Calculated properties

formula & space group & system & theory & remark & result \\
\hline
a-GaZnO (Ga:Zn = 1:5) & - & Zn atom (bonded to 4 O; 3.64 Å from the defect) at interstitial H (charge -1; as H on metal; nearest metals Zn at 1.6 Å, Zn at 1.7 Å, Zn at 2.2 Å, Zn at 2.8 Å and Zn at 3.2 Å) & r2SCAN & not checked against measurements; a learned potential made the glass; usually not the lowest form at this charge; includes a lasting rearrangement of the glass; without the cell's charged background, about 0.2 eV higher per unit of positive charge; with the core hole its sign may differ & initial-state Zn 1s binding-energy shift (relative to its element's mean in the defect-free film) -0.56 eV; initial-state Zn 1s binding-energy shift (relative to the same atom without the defect) -0.27 eV \\
wurtzite AlN with B on 6.25% of the cation sites & - & stress-free, one quasi-random Al45B3N48 cell, single domain & r2SCAN & not checked against measurements & piezoelectric constant e33 1.38 C/m²; piezoelectric constant e31 -0.53 C/m²; piezoelectric constant e15 -0.24 C/m²; piezoelectric constant e31,f of a clamped film -0.91 C/m² \\
bulk LaF$_3$ crystal & P-3c1 & etch reaction LaF3(s) + C2H6(g) → LaF2(C2H5)(g) + HF(g) & RPBE//r²SCAN+rVV10 & only r2SCAN+rVV10 has a lab check's verdict & overall reaction energy per atom removed 5.17 eV \\
decomposition of adsorbed MoO$_2$Br to adsorbed MoOBr and adsorbed O on the silicon-terminated (10$\bar{1}$1) face of hexagonal MoSi$_2$ & - & - & RPBE//rev-vdW-DF2 & no saddle, as the path falls straight to the products & energy of the proposed path's top above the adsorbed reactant 0.97 eV \\
Si_Ga near the a-SiO$_2$/a-InGaZnO$_4$ interface & - & in the amorphous InGaZnO$_4$, 2.5 Å away from interface 1 & r2SCAN & one site in one model; shallow levels aren't counted & stable charge across the gap of amorphous InGaZnO4 1 e \\
Ni2Si & Pnma & W on Si's site & RPBE + defect scattering theory & not checked against measurements & residual resistivity in the dilute limit (averaged over directions) 36.7 μΩ cm per at.% \\
amorphous Ta2O5 with 4.7 OH per nm² & - & reaction O-H* + HfCl4 → O-HfCl3* + HCl at a full inhibitor layer of trimethoxy(propyl)silane (bound by Si(nPr)(OMe)3 + H* → SiC5H13O2* + CH4O; 1.6 per nm²), 1.27 nm² cell, gas at 10 Pa & transition-state theory on rev-vdW-DF2//r²SCAN+rVV10 & not checked against measurements; one patch of a glass that a learned potential made; the slab has a lower form; with estimated vibrations & log10 of the net rate per site in s⁻¹, ignoring competing reactions (150 °C) 4.1; log10 of the net rate per site in s⁻¹, ignoring competing reactions (250 °C) 4.1; log10 of the net rate per site in s⁻¹, ignoring competing reactions (350 °C) 4.0 \\
decomposition of surface-bound Ru(CH$_3$C(O)CHC(CH$_2$)O) to adsorbed Ru and adsorbed CH$_3$C(O)CHC(CH$_2$)O on ruthenium (10$\bar{1}$5) & - & - & r²SCAN+rVV10//rev-vdW-DF2 & the same calculation in rev-vdW-DF2 missed its lab check; no saddle, and the path may rise further & energy of the proposed path's top above the adsorbed reactant 1.11 eV \\
amorphous SiO$_2$ with 4.1 OH/nm² & - & reaction [C5H13O2Si]* + Ru(dmbd)(CO)3 → [C5H13O2Si]Ru(dmbd)(CO)2* + CO (Ru(dmbd)(CO)3 = tricarbonyl(2,3-dimethylbutadiene)ruthenium) at a full inhibitor layer of trimethoxy(propyl)silane (bound by Si(nPr)(OMe)3 + H* → SiC5H13O2* + CH4O; 2.8 per nm²), A = 1.45 nm², P = 10 Pa & transition-state theory on rev-vdW-DF2//r²SCAN+rVV10 & not checked against measurements; one patch of a glass that a learned potential made; the slab has a lower form; with estimated vibrations & Arrhenius activation energy of the reaction from the adsorbed state (250 °C) 2.09 eV; log10 of the rate constant of the reaction from the adsorbed state in s⁻¹ (250 °C) -9.1; log10 of the reverse rate constant in s⁻¹ (250 °C) 10.2; log10 of the reaction probability per collision (250 °C) -23.3 \\
Ti2CN & I41/amd & Ru migration by the vacancy mechanism, an ordered alloy, on Ti's site, paired with a vacancy of Ti & optB86b-vdW on r²SCAN geometries & the same calculation in r2SCAN missed its lab check & activation energy of diffusion at a fixed vacancy concentration 3.87 eV \\
gas-phase reaction B(iPr)3 → B(iPr)2 + iPr & - & - & CCSD(T)//PBE0-D3(BJ) & not checked against measurements & bond dissociation enthalpy at 298 K 402.6 kJ/mol \\
O vacancy decorated with 2 F atoms near the amorphous HfO$_2$/amorphous In$_3$GaZn$_2$O$_8$ interface & - & in the amorphous In$_3$GaZn$_2$O$_8$, 6.4 Å away from interface 1 & r2SCAN & one site in one model; a lower structure may be missing; not checked against measurements & passivation reaction energy (negative if exothermic) exchanging atoms with F2 molecules (Fermi level at mid-gap of amorphous In3GaZn2O8) -4.74 eV; passivation reaction energy (negative if exothermic) from 2 HF, releasing H2 (Fermi level at mid-gap of amorphous In3GaZn2O8) 0.90 eV \\
gaseous TaFCl2 & - & name: dichlorofluorotantalum & ωB97M-V//ωB97X-D3(BJ) & a ground state's spin is unsure; spin-contaminated & change in the cation's energy on relaxing from the neutral's geometry -0.12 eV; change in the anion's energy on relaxing from the neutral's geometry -0.14 eV \\
rutile TiO2 & P42/mnm & interstitial N, in the growth that favours it most, with chemical potentials relative to the elements of -1.03 eV for N & r²SCAN with HSE06 band edges & a lower state may be missing; not checked against measurements & formation energy with Fermi level at valence band top (charge -3) 12.30 eV; formation energy with Fermi level in mid gap 4.83 eV \\
In-Ga-Zn oxide (amorphous, 1:2:1 metal atomic ratio) & - & Zn atom (bonded to 5 O; to 4 O without the defect; 3.27 Å from the defect) at an O vacancy (charge +2; the missing O was bonded to 2 Ga and 1 Zn; nearest metals Zn at 2.2 Å, Ga at 2.3 Å, Ga at 2.6 Å, Zn at 3.3 Å and Zn at 3.5 Å) & LAK on r²SCAN geometries & such values missed their lab check; a learned potential made the glass & quadrupole coupling C_Q of ⁶⁷Zn 18.2 MHz \\
underdense amorphous InGaZnO$_4$ of density 5.24 g/cm³ & - & O atom (bonded to 1 In, 1 Ga and 2 Zn at 1.96 to 2.17 Å), defect-free, melt-quenched sample 7 & LAK on r²SCAN geometries & such values missed their lab check; a learned potential made the glass & quadrupole coupling C_Q of ¹⁷O -1.33 MHz \\
In-Ga-Zn oxide (amorphous, 3:1:1 metal atomic ratio) & - & H atom (neighbours Ga at 1.63 Å (which has 4 O), In at 2.32 Å (5 O); nearest O at 2.58 and 2.59 Å) at an O vacancy holding one H (charge -1; as H on metal; the missing O was bonded to 3 In and 1 Ga; nearest metals Ga at 1.7 Å, In at 2.4 Å, In at 2.6 Å, In at 2.9 Å and In at 3.4 Å) & LAK on r²SCAN geometries & such values missed their lab check, which had only other elements; a learned potential made the glass; it may ionize in a larger cell; metals trap two of the electrons, and in HSE06 such forms are almost never as stable as charge +1; includes a lasting rearrangement of the glass & quadrupole coupling C_Q of ²H 0.060 MHz; field-gradient asymmetry η 0.21 \\
m-HfO$_2$ (100) slab in vacuum (P21/c, 3 cation layers) & - & clean surface & HSE06 on r²SCAN+rVV10 geometries & not checked against measurements; it may have no barrier to the lower form; only metastable; the k-mesh can miss a band edge & ionisation energy (face with the higher vacuum level) 7.56 eV; ionisation energy (face with the lower vacuum level) 6.36 eV; electron affinity (face with the higher vacuum level) 3.49 eV; electron affinity (face with the lower vacuum level) 2.29 eV; theoretical band gap (counting any surface states) 4.1 eV \\
Si(110):H (1 H per top Si) & - & etch step (*Si)(*SiH)2SiH + CF2(g) → (*Si)(*SiH)SiH-CF2-*SiH (CF2 inserting into the Si-Si chain bond), in-plane cell area of 1.25 nm² & r²SCAN+rVV10 & this method missed its lab check on barriers & activation barrier (from the adsorbed state) 0.33 eV; transition-state energy (relative to the separated reactants) 0.18 eV; reverse barrier 1.75 eV; overall barrier (largest rise from any state to a later one) 0.33 eV \\
gaseous CH2 & - & name: methylene & ωB97M-V//ωB97X-D3(BJ) & - & adiabatic ionization energy 10.28 eV; adiabatic electron affinity 0.65 eV \\
gas-phase reaction SiH3Cl → SiH3 + Cl & - & - & a collision-limit estimate on ωB97M-V//PBE0-D3(BJ) & not checked against measurements & log10 of an upper bound on the high-pressure rate constant in s⁻¹ (200 °C) -34.0; log10 of an upper bound on the high-pressure rate constant in s⁻¹ (300 °C) -25.1; log10 of an upper bound on the high-pressure rate constant in s⁻¹ (400 °C) -18.9 \\
GaN & - & aluminum–nitrogen defect pair ($\mathrm{Al_{Ga}}$–$\mathrm{N_{i}}$), charge 0, spin 1/2, about C1 symmetry, nucleus: N with 1 N at 1.36 Å, 1 Al at 1.85 Å and 1 Ga at 1.86 Å, part of the defect and with the most spin & HSE06 & - & principal ¹⁴N hyperfine value (smallest in size) -6.45 MHz; principal ¹⁴N hyperfine value (middle in size) -7.70 MHz; principal ¹⁴N hyperfine value (largest in size) 83.0 MHz; core-polarization part of the isotropic ¹⁴N hyperfine coupling -29.8 MHz \\
gaseous TaCl5 & - & name: tantalum pentachloride & ωB97M-V//ωB97X-D3(BJ) & - & Cl 3p share of the orbital emptied by vertical ionization 99 %; root-mean-square radius of the orbital emptied by vertical ionization 2.2 Å \\
gaseous SCl3 & - & name: sulfur trichloride & r²SCAN-D4//ωB97X-D3(BJ) & not checked against measurements & vertical ionization energy 9.39 eV; vertical electron affinity 2.53 eV; anion vertical detachment energy 3.94 eV \\